Relaxed structures from a DFT study of these cases:
- the reaction Hf(OiPr)2* + Cl* + iPrOH(g) → Hf(OiPr)3* + HCl(g) at a top Hf atom (originally bonded to 4 O and 3 Cl) on chlorinated monoclinic HfO2(-111), with 9.2 Cl per nm²
- the reaction Hf(OiPr)3* + Cl* → Hf vacancy + HfCl(OiPr)3(g) at a top Hf atom (originally bonded to 4 O and 3 Cl) on chlorinated monoclinic HfO2(-111), with 9.2 Cl per nm²
- the reaction Hf* + 4 Cl* → Hf vacancy + HfCl4(g) at a top Hf atom (originally bonded to 4 O and 3 Cl) on chlorinated monoclinic HfO2(-111), with 9.2 Cl per nm²
- the reaction Hf* + 4 Cl* + 3 iPrOH(g) → Hf vacancy + HfCl(OiPr)3(g) + 3 HCl(g) at a top Hf atom (originally bonded to 4 O and 3 Cl) on chlorinated monoclinic HfO2(-111), with 9.2 Cl per nm²
- a top Hf atom (originally bonded to 4 O and 3 Cl) carrying 2 OiPr (the surface has 2 Cl fewer) on chlorinated monoclinic HfO2(-111), with 9.2 Cl per nm²
- a top Hf atom (originally bonded to 4 O and 3 Cl) carrying 3 OiPr (the surface has 3 Cl fewer) on chlorinated monoclinic HfO2(-111), with 9.2 Cl per nm²

They can include metastable forms and reference structures, such as a clean host or a free molecule. Learned potentials proposed many of the starting structures, and made any amorphous part.

A slab (C9Cl21H21Hf36O63), relaxed in r2SCAN+rVV10 with the first 42 atoms held:
150
Lattice="11.8704 0 0 -4.9449 11.0328 0 0 0 30" pbc="T T F"
Cl 4.511 2.11 6
Cl -1.092 5.788 6.001
Cl 5.171 9.465 6
Cl -0.351 2.509 6.469
Cl 5.913 6.187 6.468
Cl 0.31 9.863 6.469
Cl 7.944 3.608 6.684
Cl 2.34 7.286 6.684
Cl -3.265 10.963 6.684
Cl 7.888 0.628 6.99
Cl 2.283 4.305 6.99
Cl -3.322 7.982 6.99
O 10.39 0.469 8.192
Hf 9.594 2.335 8.177
O 4.785 4.146 8.191
Hf 3.989 6.012 8.177
O -0.821 7.824 8.192
Hf -1.616 9.69 8.177
Hf 3.752 2.41 8.281
Hf -1.853 6.087 8.281
Hf 4.413 9.765 8.281
O 4.139 0.48 8.472
O -1.466 4.158 8.473
O 4.799 7.835 8.473
Hf 6.124 0.074 8.667
Hf 0.519 3.752 8.666
Hf 6.784 7.429 8.666
O 1.78 2.051 8.759
O 8.045 5.729 8.76
O 2.44 9.406 8.759
Hf 0.452 0.42 8.874
Hf 6.717 4.098 8.874
Hf 1.112 7.775 8.874
O 5.896 2.092 9.122
O 0.29 5.77 9.121
O 6.556 9.447 9.121
O -0.585 2.196 9.509
O 5.681 5.873 9.509
O 0.076 9.551 9.509
O 8.383 2.891 9.671
O 2.777 6.569 9.671
O -2.828 10.246 9.671
O 3.749 2.94 10.405
O -1.824 6.596 10.402
O 4.44 10.265 10.359
O 6.597 0.207 10.726
O 7.3 7.549 10.744
O 1.03 3.877 10.763
O 0.23 0.285 10.994
O 6.49 3.962 10.984
O 0.879 7.643 10.987
Hf 6.119 9.336 11.248
Hf 5.42 2.049 11.255
Hf -0.14 5.723 11.305
O 4.856 7.755 11.43
O 4.176 0.418 11.463
O -1.379 4.072 11.48
Hf -0.273 2.307 11.641
Hf 8.547 3.48 11.648
Hf 0.364 9.667 11.622
Hf 5.99 5.979 11.668
Hf 2.923 7.18 11.718
Hf -2.695 10.831 11.677
O -1.559 9.054 11.839
Hf 8.374 0.061 11.875
O 9.682 1.657 11.858
O 4.041 5.367 11.884
Hf 2.786 3.783 12.001
Hf -2.784 7.399 11.99
O 8.139 5.452 12.234
O 1.744 1.838 12.337
O 2.377 9.209 12.251
O 7.223 1.945 12.456
O -3.99 9.261 12.519
O 1.627 5.622 12.573
O 4.504 2.821 12.913
O -1.068 6.558 12.912
O 5.091 10.09 12.853
O 6.176 6.318 13.571
O -0.171 2.819 13.713
O 0.469 10.243 13.664
O 8.866 3.506 13.769
O 3.196 7.389 13.785
O -2.406 10.954 13.786
O 7.949 0.028 13.945
O -3.266 7.334 14.14
O 2.462 3.768 14.163
Hf 7.722 5.364 14.349
Hf 1.476 1.657 14.44
Hf 2.177 9.076 14.45
O 0.163 0.056 14.48
Hf 7.73 1.992 14.483
O 6.48 3.696 14.596
Hf -3.567 9.343 14.586
Hf 2.303 5.848 14.672
O 0.892 7.412 14.782
O -1.571 8.938 14.85
Hf 5.039 10.567 14.773
Hf 4.473 3.333 14.898
Hf -1.124 6.995 14.997
O 9.636 1.469 15.066
O -2.175 5.263 15.14
Hf -0.788 10.777 15.132
Hf -1.426 3.39 15.205
O 3.364 1.663 15.31
O 4.203 5.292 15.257
O 3.683 9.39 15.641
Cl 5.997 1.403 16.128
Cl 0.388 4.981 16.134
Cl 6.385 8.798 16.071
Cl 0.255 2.052 16.688
Cl 0.742 9.594 16.681
Cl 7.015 5.858 16.793
Cl -2.731 10.506 16.853
Cl 8.682 3.134 17.01
O 2.771 6.446 16.963
O 4.316 3.646 17.238
Hf 4.587 5.624 17.276
Cl -1.701 7.242 17.375
H 1.021 7.342 17.518
H 4.093 1.685 17.766
H 3.078 8.875 17.858
C 1.936 7.039 18.019
C 4.213 2.633 18.291
H 6.369 2.509 18.531
H 2.093 2.98 18.486
C 2.634 8.243 18.626
H 1.131 5.13 18.692
C 5.47 2.632 19.133
C 2.971 2.867 19.119
C 1.578 6.035 19.096
O 4.993 6.139 19.07
H 7.17 7.741 19.05
H 5.677 8.693 19.147
H 1.906 8.836 19.183
H 3.408 7.922 19.321
H 5.551 3.571 19.681
H 3.084 3.751 19.75
H 2.455 5.776 19.693
C 6.34 8.026 19.7
H 2.81 2.004 19.768
H 0.845 6.499 19.759
H 5.423 1.816 19.857
H 7.288 5.468 20.243
C 5.594 6.793 20.181
H 6.745 8.576 20.552
C 6.506 5.828 20.916
H 4.777 7.097 20.85
H 5.949 4.974 21.303
H 6.981 6.334 21.758

A slab (C9Cl21H21Hf36O63), relaxed in r2SCAN+rVV10 with the first 42 atoms held:
150
Lattice="11.8704 0 0 -4.9449 11.0328 0 0 0 30" pbc="T T F"
Cl 4.511 2.11 6
Cl -1.092 5.788 6.001
Cl 5.171 9.465 6
Cl -0.351 2.509 6.469
Cl 5.913 6.187 6.468
Cl 0.31 9.863 6.469
Cl 7.944 3.608 6.684
Cl 2.34 7.286 6.684
Cl -3.265 10.963 6.684
Cl 7.888 0.628 6.99
Cl 2.283 4.305 6.99
Cl -3.322 7.982 6.99
O 10.39 0.469 8.192
Hf 9.594 2.335 8.177
O 4.785 4.146 8.191
Hf 3.989 6.012 8.177
O -0.821 7.824 8.192
Hf -1.616 9.69 8.177
Hf 3.752 2.41 8.281
Hf -1.853 6.087 8.281
Hf 4.413 9.765 8.281
O 4.139 0.48 8.472
O -1.466 4.158 8.473
O 4.799 7.835 8.473
Hf 6.124 0.074 8.667
Hf 0.519 3.752 8.666
Hf 6.784 7.429 8.666
O 1.78 2.051 8.759
O 8.045 5.729 8.76
O 2.44 9.406 8.759
Hf 0.452 0.42 8.874
Hf 6.717 4.098 8.874
Hf 1.112 7.775 8.874
O 5.896 2.092 9.122
O 0.29 5.77 9.121
O 6.556 9.447 9.121
O -0.585 2.196 9.509
O 5.681 5.873 9.509
O 0.076 9.551 9.509
O 8.383 2.891 9.671
O 2.777 6.569 9.671
O -2.828 10.246 9.671
O 3.751 2.939 10.413
O -1.822 6.597 10.395
O 4.437 10.265 10.359
O 6.595 0.208 10.727
O 7.299 7.551 10.743
O 1.032 3.873 10.763
O 0.231 0.287 10.993
O 6.487 3.957 10.985
O 0.879 7.645 10.987
Hf 6.117 9.337 11.246
Hf 5.422 2.049 11.26
Hf -0.138 5.72 11.299
O 4.856 7.756 11.429
O 4.177 0.42 11.466
O -1.379 4.069 11.481
Hf -0.273 2.306 11.642
Hf 8.547 3.472 11.647
Hf 0.362 9.668 11.627
Hf 5.989 5.978 11.665
Hf 2.922 7.184 11.718
Hf -2.694 10.835 11.678
O -1.56 9.056 11.841
Hf 8.372 0.059 11.879
O 9.683 1.652 11.853
O 4.041 5.368 11.885
Hf 2.786 3.784 12.006
Hf -2.783 7.398 11.979
O 8.145 5.446 12.216
O 1.745 1.839 12.343
O 2.37 9.212 12.255
O 7.221 1.938 12.463
O -3.99 9.267 12.514
O 1.627 5.622 12.564
O 4.507 2.825 12.931
O -1.07 6.554 12.899
O 5.089 10.09 12.853
O 6.186 6.318 13.565
O -0.174 2.808 13.715
O 0.464 10.255 13.674
O 8.862 3.489 13.767
O 3.197 7.398 13.783
O -2.402 10.963 13.793
O 7.946 0.022 13.953
O -3.254 7.329 14.122
O 2.465 3.772 14.17
Hf 7.734 5.353 14.333
Hf 1.476 1.658 14.449
O 0.163 0.049 14.499
Hf 7.725 1.983 14.499
Hf 2.171 9.077 14.46
O 6.481 3.687 14.595
Hf -3.562 9.338 14.575
Hf 2.295 5.854 14.664
O 0.878 7.415 14.746
O -1.569 8.938 14.846
Hf 5.037 10.556 14.773
Hf 4.481 3.344 14.907
Hf -1.129 6.99 14.98
O 9.639 1.458 15.062
O -2.173 5.25 15.123
Hf -0.793 10.776 15.148
Hf -1.43 3.376 15.204
O 4.222 5.314 15.212
O 3.356 1.679 15.342
O 3.68 9.388 15.657
Cl 6.363 8.729 16
Cl 0.371 4.977 16.082
Cl 5.962 1.411 16.15
Cl 0.268 2.068 16.703
Cl 7.123 5.844 16.742
Cl 0.749 9.566 16.681
Cl -2.76 10.469 16.847
O 2.734 6.483 16.864
Cl 8.664 3.092 17.004
Hf 4.655 5.861 17.156
O 4.508 3.889 17.392
Cl -1.693 7.228 17.366
H 0.901 7.099 17.554
H 2.974 1.849 17.993
C 1.866 6.858 17.995
H 2.856 8.787 18.075
H 5.427 2.285 18.274
H 1.368 4.779 18.446
H 5.21 9.505 18.539
C 4.686 3.031 18.558
O 5.208 6.877 18.684
H 7.036 7.765 18.723
C 2.399 8.064 18.748
C 3.379 2.34 18.876
C 1.714 5.683 18.942
H 2.638 3.049 19.249
H 1.566 8.548 19.261
H 6.213 4.268 19.444
H 2.664 5.473 19.446
C 6.137 7.728 19.352
H 3.136 7.763 19.489
C 5.582 9.134 19.495
H 3.542 1.58 19.642
C 5.261 3.812 19.719
H 0.99 5.945 19.717
H 6.373 9.804 19.836
H 4.584 4.595 20.066
H 4.767 9.168 20.22
H 5.441 3.132 20.554
H 6.975 6.147 20.569
C 6.503 7.122 20.694
H 7.205 7.774 21.217
H 5.611 7.006 21.315

A slab (C9Cl21H21Hf36O63), relaxed in r2SCAN+rVV10 with the first 42 atoms held:
150
Lattice="11.8704 0 0 -4.9449 11.0328 0 0 0 30" pbc="T T F"
Cl 4.511 2.11 6
Cl -1.092 5.788 6.001
Cl 5.171 9.465 6
Cl -0.351 2.509 6.469
Cl 5.913 6.187 6.468
Cl 0.31 9.863 6.469
Cl 7.944 3.608 6.684
Cl 2.34 7.286 6.684
Cl -3.265 10.963 6.684
Cl 7.888 0.628 6.99
Cl 2.283 4.305 6.99
Cl -3.322 7.982 6.99
O 10.39 0.469 8.192
Hf 9.594 2.335 8.177
O 4.785 4.146 8.191
Hf 3.989 6.012 8.177
O -0.821 7.824 8.192
Hf -1.616 9.69 8.177
Hf 3.752 2.41 8.281
Hf -1.853 6.087 8.281
Hf 4.413 9.765 8.281
O 4.139 0.48 8.472
O -1.466 4.158 8.473
O 4.799 7.835 8.473
Hf 6.124 0.074 8.667
Hf 0.519 3.752 8.666
Hf 6.784 7.429 8.666
O 1.78 2.051 8.759
O 8.045 5.729 8.76
O 2.44 9.406 8.759
Hf 0.452 0.42 8.874
Hf 6.717 4.098 8.874
Hf 1.112 7.775 8.874
O 5.896 2.092 9.122
O 0.29 5.77 9.121
O 6.556 9.447 9.121
O -0.585 2.196 9.509
O 5.681 5.873 9.509
O 0.076 9.551 9.509
O 8.383 2.891 9.671
O 2.777 6.569 9.671
O -2.828 10.246 9.671
O 3.75 2.939 10.413
O -1.822 6.596 10.396
O 4.438 10.265 10.358
O 6.595 0.207 10.726
O 7.3 7.55 10.743
O 1.032 3.874 10.763
O 0.231 0.286 10.993
O 6.487 3.958 10.985
O 0.879 7.644 10.987
Hf 6.119 9.337 11.246
Hf 5.421 2.049 11.26
Hf -0.138 5.72 11.301
O 4.856 7.756 11.429
O 4.177 0.419 11.465
O -1.379 4.07 11.48
Hf -0.273 2.306 11.642
Hf 8.547 3.475 11.646
Hf 0.363 9.668 11.625
Hf 5.989 5.978 11.666
Hf 2.922 7.183 11.719
Hf -2.694 10.834 11.678
O -1.559 9.056 11.842
Hf 8.372 0.059 11.876
O 9.683 1.653 11.854
O 4.041 5.368 11.886
Hf 2.786 3.783 12.007
Hf -2.784 7.398 11.981
O 8.142 5.448 12.219
O 1.745 1.839 12.342
O 2.372 9.211 12.253
O 7.222 1.94 12.459
O -3.989 9.266 12.514
O 1.628 5.621 12.567
O 4.505 2.821 12.931
O -1.07 6.553 12.902
O 5.089 10.089 12.851
O 6.183 6.317 13.566
O -0.173 2.812 13.714
O 0.464 10.251 13.673
O 8.863 3.495 13.765
O 3.198 7.397 13.784
O -2.402 10.962 13.791
O 7.946 0.023 13.948
O -3.257 7.329 14.125
O 2.465 3.771 14.171
Hf 7.73 5.355 14.337
Hf 1.475 1.657 14.448
O 0.163 0.05 14.493
Hf 7.727 1.986 14.491
Hf 2.172 9.078 14.459
O 6.48 3.689 14.596
Hf -3.563 9.338 14.577
Hf 2.299 5.854 14.668
O 0.881 7.414 14.754
O -1.57 8.937 14.847
Hf 5.036 10.559 14.771
Hf 4.478 3.338 14.911
Hf -1.128 6.99 14.983
O 9.639 1.462 15.056
O -2.175 5.253 15.13
Hf -0.794 10.775 15.145
Hf -1.431 3.38 15.203
O 4.219 5.306 15.227
O 3.354 1.674 15.344
O 3.677 9.393 15.655
Cl 6.364 8.734 16.004
Cl 5.974 1.405 16.137
Cl 0.377 4.976 16.094
Cl 0.25 2.06 16.697
Cl 0.745 9.569 16.682
Cl 7.095 5.844 16.753
Cl -2.76 10.471 16.846
O 2.743 6.486 16.877
Cl 8.661 3.098 16.999
Hf 4.636 5.805 17.191
O 4.451 3.824 17.367
Cl -1.692 7.229 17.368
H 0.923 7.149 17.554
H 2.704 1.963 17.997
C 1.883 6.9 18
H 2.919 8.808 18.035
H 5.187 2.107 18.208
C 4.553 2.933 18.522
H 1.316 4.853 18.498
H 5.555 9.324 18.595
C 2.446 8.111 18.725
O 5.178 6.72 18.784
C 3.187 2.389 18.873
C 1.705 5.751 18.973
H 7.079 7.366 19.088
H 1.628 8.627 19.23
H 2.544 3.164 19.29
H 6.222 4.003 19.374
H 2.654 5.517 19.469
H 3.175 7.806 19.471
H 3.294 1.597 19.617
C 6.098 7.471 19.573
C 5.723 8.943 19.602
C 5.243 3.626 19.675
H 1.003 6.055 19.752
H 6.539 9.514 20.049
H 4.649 4.457 20.063
H 4.822 9.113 20.193
H 5.39 2.911 20.486
H 6.505 5.848 20.952
C 6.162 6.882 20.971
H 5.175 6.917 21.438
H 6.853 7.46 21.587

A slab (C9Cl21H21Hf36O63), relaxed in r2SCAN+rVV10 with the first 42 atoms held:
150
Lattice="11.8704 0 0 -4.9449 11.0328 0 0 0 30" pbc="T T F"
Cl 4.511 2.11 6
Cl -1.092 5.788 6.001
Cl 5.171 9.465 6
Cl -0.351 2.509 6.469
Cl 5.913 6.187 6.468
Cl 0.31 9.863 6.469
Cl 7.944 3.608 6.684
Cl 2.34 7.286 6.684
Cl -3.265 10.963 6.684
Cl 7.888 0.628 6.99
Cl 2.283 4.305 6.99
Cl -3.322 7.982 6.99
O 10.39 0.469 8.192
Hf 9.594 2.335 8.177
O 4.785 4.146 8.191
Hf 3.989 6.012 8.177
O -0.821 7.824 8.192
Hf -1.616 9.69 8.177
Hf 3.752 2.41 8.281
Hf -1.853 6.087 8.281
Hf 4.413 9.765 8.281
O 4.139 0.48 8.472
O -1.466 4.158 8.473
O 4.799 7.835 8.473
Hf 6.124 0.074 8.667
Hf 0.519 3.752 8.666
Hf 6.784 7.429 8.666
O 1.78 2.051 8.759
O 8.045 5.729 8.76
O 2.44 9.406 8.759
Hf 0.452 0.42 8.874
Hf 6.717 4.098 8.874
Hf 1.112 7.775 8.874
O 5.896 2.092 9.122
O 0.29 5.77 9.121
O 6.556 9.447 9.121
O -0.585 2.196 9.509
O 5.681 5.873 9.509
O 0.076 9.551 9.509
O 8.383 2.891 9.671
O 2.777 6.569 9.671
O -2.828 10.246 9.671
O 3.747 2.918 10.399
O -1.815 6.606 10.357
O 4.415 10.282 10.39
O 6.605 0.2 10.746
O 1.026 3.844 10.734
O 7.277 7.565 10.736
O 0.227 0.295 10.99
O 6.486 3.94 10.989
O 0.885 7.659 10.98
Hf 5.431 2.044 11.245
Hf -0.096 5.69 11.234
Hf 6.076 9.356 11.272
O 4.182 0.409 11.483
O -1.379 4.079 11.47
O 4.857 7.752 11.474
Hf -0.28 2.305 11.638
Hf 0.354 9.667 11.626
Hf 8.539 3.494 11.674
Hf 5.998 5.963 11.667
Hf 2.914 7.139 11.74
Hf -2.696 10.833 11.677
O 4.049 5.352 11.847
O 9.681 1.67 11.865
Hf -2.835 7.391 11.9
O -1.561 9.046 11.87
Hf 8.389 0.072 11.95
Hf 2.769 3.803 11.995
O 8.135 5.473 12.18
O 1.752 1.816 12.347
O 2.363 9.203 12.305
O 7.233 1.919 12.517
O 1.626 5.608 12.468
O -4.004 9.297 12.495
O -1.052 6.552 12.808
O 4.496 2.846 12.873
O 5.086 10.127 12.908
O 6.13 6.202 13.583
O -0.13 2.879 13.691
O 0.413 10.202 13.739
O 8.86 3.571 13.798
O 3.245 7.321 13.822
O -2.371 10.913 13.826
O -3.217 7.344 14.009
O 7.954 0.007 14.095
O 2.448 3.793 14.143
Hf 1.499 1.675 14.437
Hf 2.134 9.032 14.406
Hf 7.682 5.381 14.458
Hf -3.566 9.334 14.549
O 0.165 0.075 14.55
Hf 7.762 2.012 14.568
O 6.503 3.646 14.609
O 0.9 7.443 14.636
Hf -1.075 6.974 14.706
Hf 4.507 3.29 14.829
O 9.735 1.546 14.911
Hf 2.499 5.839 14.91
Hf 5.062 10.616 14.895
O -1.618 8.856 15.101
Hf -1.377 3.452 15.178
O -2.129 5.339 15.166
Hf -0.809 10.734 15.247
O 3.369 1.653 15.348
O 4.164 5.038 15.53
Cl 6.281 8.455 15.57
O 3.633 9.229 15.707
Cl 0.298 5.29 16.218
Cl 5.935 1.442 16.291
Cl 0.425 2.306 16.652
Cl 7.236 5.876 16.762
Cl 0.74 9.458 16.762
Cl 8.722 3.062 16.943
Cl -2.868 10.473 16.896
O 2.909 6.792 16.981
H 2.372 4.845 17.444
Cl 5.089 10.909 17.481
Hf 3.958 8.551 17.641
H 4.838 5.165 17.894
C 2.746 5.72 17.985
H 7.507 8.051 18.473
C 4.048 5.291 18.633
H 0.814 6.532 18.56
O 5.48 8.004 18.635
C 1.715 6.13 19.02
O 2.811 9.219 18.987
H 3.877 4.338 19.141
H 1.833 10.999 19.087
C 6.749 8.041 19.266
H 4.384 6.011 19.378
H 6.834 5.891 19.511
H 6.784 10.195 19.484
H 1.441 5.262 19.625
H 2.124 6.894 19.682
H 0.268 9.154 19.678
C 2.156 10.201 19.769
C 6.933 6.793 20.113
C 6.879 9.303 20.102
H 8.947 0.162 20.279
C 0.934 9.584 20.426
H 7.927 6.797 20.565
H -4.016 9.325 20.591
C 3.132 10.771 20.782
H 6.192 6.771 20.916
H 6.104 9.324 20.872
H 0.383 10.343 20.986
H 1.235 8.797 21.12
H 7.599 0.523 21.371
H 3.469 9.984 21.46

A slab (C9Cl21H21Hf36O63), relaxed in r2SCAN+rVV10 with the first 42 atoms held:
150
Lattice="11.8704 0 0 -4.9449 11.0328 0 0 0 30" pbc="T T F"
Cl 4.511 2.11 6
Cl -1.092 5.788 6.001
Cl 5.171 9.465 6
Cl -0.351 2.509 6.469
Cl 5.913 6.187 6.468
Cl 0.31 9.863 6.469
Cl 7.944 3.608 6.684
Cl 2.34 7.286 6.684
Cl -3.265 10.963 6.684
Cl 7.888 0.628 6.99
Cl 2.283 4.305 6.99
Cl -3.322 7.982 6.99
O 10.39 0.469 8.192
Hf 9.594 2.335 8.177
O 4.785 4.146 8.191
Hf 3.989 6.012 8.177
O -0.821 7.824 8.192
Hf -1.616 9.69 8.177
Hf 3.752 2.41 8.281
Hf -1.853 6.087 8.281
Hf 4.413 9.765 8.281
O 4.139 0.48 8.472
O -1.466 4.158 8.473
O 4.799 7.835 8.473
Hf 6.124 0.074 8.667
Hf 0.519 3.752 8.666
Hf 6.784 7.429 8.666
O 1.78 2.051 8.759
O 8.045 5.729 8.76
O 2.44 9.406 8.759
Hf 0.452 0.42 8.874
Hf 6.717 4.098 8.874
Hf 1.112 7.775 8.874
O 5.896 2.092 9.122
O 0.29 5.77 9.121
O 6.556 9.447 9.121
O -0.585 2.196 9.509
O 5.681 5.873 9.509
O 0.076 9.551 9.509
O 8.383 2.891 9.671
O 2.777 6.569 9.671
O -2.828 10.246 9.671
O 3.757 2.928 10.383
O -1.87 6.603 10.38
O 4.447 10.279 10.414
O 6.631 0.199 10.741
O 1.013 3.845 10.737
O 7.272 7.545 10.759
O 0.253 0.304 11.008
O 6.495 3.962 10.968
O 0.875 7.646 10.995
Hf 5.451 2.017 11.252
Hf -0.183 5.703 11.275
Hf 6.097 9.383 11.319
O 4.189 0.414 11.446
O -1.414 4.077 11.476
O 4.859 7.755 11.471
Hf -0.255 2.316 11.638
Hf 5.96 5.97 11.55
Hf 0.391 9.668 11.619
Hf 8.532 3.447 11.673
Hf 2.9 7.163 11.715
Hf -2.677 10.843 11.688
O 9.688 1.68 11.838
O 4.055 5.369 11.792
O -1.555 9.059 11.822
Hf 8.427 0.068 11.994
Hf 2.824 3.765 11.991
Hf -2.778 7.446 11.978
O 7.952 5.502 12.322
O 2.439 9.205 12.254
O 1.775 1.864 12.378
O 7.264 1.926 12.502
O 1.568 5.561 12.466
O -3.975 9.285 12.553
O 4.515 2.829 12.829
O -1.167 6.502 12.875
O 5.168 10.159 12.962
O 0.485 10.167 13.596
O -0.162 2.751 13.685
O 3.039 7.24 13.743
O 8.938 3.58 13.775
O -2.38 10.971 13.789
Cl 5.683 6.505 14.083
O -3.255 7.328 14.127
O 3.084 11.029 14.123
O 2.726 3.969 14.202
Hf 7.868 5.313 14.373
Hf 2.181 9.024 14.376
Hf 1.445 1.628 14.479
O 6.532 3.803 14.47
Hf 7.649 1.997 14.636
Hf 1.845 5.789 14.582
Hf -3.45 9.353 14.64
O 0.189 0.046 14.731
O 0.765 7.573 14.655
Hf 4.606 3.168 14.881
O -1.505 8.959 14.935
O 0.028 5.106 14.993
Hf -1.149 6.955 15.015
O 5.75 1.437 15.087
Hf 5.073 10.65 15.05
Hf -0.662 10.916 15.11
O 9.701 1.568 15.152
Hf -1.35 3.553 15.167
O 3.287 1.704 15.33
O -2.384 5.321 15.493
O 3.835 9.03 15.542
Cl 6.732 8.531 16.204
Cl 1.073 9.929 16.607
Cl 0.503 2.636 16.668
Cl 8.224 3.173 16.855
Cl 2.665 6.462 16.87
Cl -2.56 10.567 16.893
Cl 4.781 4.067 17.08
O 4.764 10.583 17.239
Cl -1.012 7.135 17.427
Hf 4.016 8.637 17.599
H 10.251 1.458 17.706
H 6.62 6.195 18.139
C 10.052 0.54 18.257
H -4.688 10.971 18.315
H 7.953 0.914 18.644
O 5.28 7.657 18.608
H 7.874 8.253 18.817
O 2.708 8.978 18.909
C 11.294 0.101 18.997
C 6.308 6.767 19.024
C 8.884 0.78 19.194
H 0.043 9.211 19.299
H 6.16 10.206 19.543
H 1.112 6.934 19.582
C 7.491 7.552 19.558
H -0.283 0.867 19.718
H 4.858 5.302 19.66
H 9.075 1.691 19.765
H 8.3 6.868 19.821
H 0.905 10.665 19.841
H 3.817 10.987 19.895
C 5.736 5.812 20.055
C 1.992 8.818 20.126
C 0.703 9.617 20.067
H 6.48 5.059 20.323
H 2.692 6.792 20.382
C 1.748 7.34 20.371
H 7.201 8.107 20.454
H 2.633 9.218 20.925
H 5.454 6.362 20.956
H 0.188 9.564 21.029
H 1.249 7.193 21.331

A slab (C9Cl21H21Hf36O63), relaxed in r2SCAN+rVV10 with the first 42 atoms held:
150
Lattice="11.8704 0 0 -4.9449 11.0328 0 0 0 30" pbc="T T F"
Cl 4.511 2.11 6
Cl -1.092 5.788 6.001
Cl 5.171 9.465 6
Cl -0.351 2.509 6.469
Cl 5.913 6.187 6.468
Cl 0.31 9.863 6.469
Cl 7.944 3.608 6.684
Cl 2.34 7.286 6.684
Cl -3.265 10.963 6.684
Cl 7.888 0.628 6.99
Cl 2.283 4.305 6.99
Cl -3.322 7.982 6.99
O 10.39 0.469 8.192
Hf 9.594 2.335 8.177
O 4.785 4.146 8.191
Hf 3.989 6.012 8.177
O -0.821 7.824 8.192
Hf -1.616 9.69 8.177
Hf 3.752 2.41 8.281
Hf -1.853 6.087 8.281
Hf 4.413 9.765 8.281
O 4.139 0.48 8.472
O -1.466 4.158 8.473
O 4.799 7.835 8.473
Hf 6.124 0.074 8.667
Hf 0.519 3.752 8.666
Hf 6.784 7.429 8.666
O 1.78 2.051 8.759
O 8.045 5.729 8.76
O 2.44 9.406 8.759
Hf 0.452 0.42 8.874
Hf 6.717 4.098 8.874
Hf 1.112 7.775 8.874
O 5.896 2.092 9.122
O 0.29 5.77 9.121
O 6.556 9.447 9.121
O -0.585 2.196 9.509
O 5.681 5.873 9.509
O 0.076 9.551 9.509
O 8.383 2.891 9.671
O 2.777 6.569 9.671
O -2.828 10.246 9.671
O 3.758 2.929 10.382
O -1.87 6.605 10.38
O 4.448 10.279 10.415
O 6.632 0.199 10.741
O 1.013 3.846 10.736
O 7.271 7.546 10.76
O 0.252 0.304 11.007
O 6.495 3.962 10.969
O 0.875 7.647 10.995
Hf 5.451 2.017 11.252
Hf -0.184 5.703 11.274
Hf 6.097 9.383 11.321
O 4.19 0.414 11.445
O -1.415 4.077 11.473
O 4.858 7.755 11.471
Hf -0.256 2.316 11.636
Hf 5.96 5.971 11.551
Hf 0.391 9.669 11.62
Hf 8.532 3.447 11.674
Hf 2.9 7.162 11.714
Hf -2.677 10.844 11.687
O 9.688 1.68 11.838
O 4.055 5.369 11.793
O -1.555 9.06 11.822
Hf 8.427 0.068 11.995
Hf 2.823 3.765 11.989
Hf -2.779 7.446 11.979
O 7.953 5.503 12.323
O 2.44 9.204 12.252
O 1.774 1.865 12.374
O 7.264 1.924 12.502
O 1.567 5.561 12.465
O -3.973 9.287 12.552
O 4.513 2.828 12.828
O -1.168 6.502 12.874
O 5.167 10.156 12.966
O 0.488 10.169 13.597
O -0.161 2.759 13.681
O 3.04 7.238 13.743
O 8.938 3.579 13.774
O -2.374 10.977 13.788
Cl 5.686 6.509 14.086
O -3.254 7.33 14.13
O 3.086 11.026 14.125
O 2.722 3.967 14.2
Hf 7.867 5.312 14.373
Hf 2.182 9.021 14.37
Hf 1.447 1.637 14.475
O 6.532 3.801 14.465
Hf 7.652 1.995 14.637
Hf 1.843 5.788 14.583
O 0.763 7.575 14.65
Hf -3.449 9.359 14.637
O 0.192 0.058 14.724
Hf 4.607 3.168 14.878
O -1.503 8.962 14.935
O 0.026 5.109 14.991
Hf -1.151 6.957 15.015
O 5.75 1.437 15.091
O 9.706 1.567 15.148
Hf 5.076 10.644 15.056
Hf -0.665 10.92 15.108
Hf -1.349 3.553 15.164
O 3.289 1.706 15.331
O -2.385 5.32 15.492
O 3.826 9.026 15.551
Cl 6.721 8.572 16.192
Cl 1.083 9.932 16.615
Cl 0.505 2.641 16.666
Cl 8.216 3.172 16.852
Cl 2.622 6.475 16.881
Cl -2.547 10.569 16.896
Cl 4.764 4.094 17.065
O 4.708 10.608 17.241
Cl -1.027 7.134 17.425
Hf 3.904 8.69 17.62
H 10.225 1.478 17.698
H 6.516 6.198 18.164
H -4.71 10.966 18.246
C 10.037 0.559 18.251
O 5.22 7.718 18.557
H 7.96 0.973 18.691
H 7.825 8.22 18.834
C 11.297 0.107 18.953
C 6.197 6.8 19.026
O 2.604 8.928 18.968
H 0.575 8.794 19.07
C 8.897 0.792 19.218
H 6.17 10.217 19.508
H 4.673 5.404 19.643
C 7.392 7.553 19.58
H -0.25 0.874 19.66
H 1.539 6.604 19.66
H 9.118 1.67 19.828
C 1.432 8.755 19.753
H 8.165 6.845 19.885
H 3.82 10.97 19.882
C 5.554 5.893 20.058
H 1.293 10.854 20.255
H 6.259 5.123 20.377
C 1.475 7.39 20.413
H 7.097 8.141 20.453
C 1.323 9.887 20.758
H 5.254 6.477 20.932
H 0.568 7.228 20.999
H 2.34 7.317 21.077
H 0.408 9.775 21.342
H 2.174 9.874 21.443
